Calculations on WIr5 (Amm2) with PET-OMat-S (machine-learned potential) yield a formation energy of -0.17 eV/atom.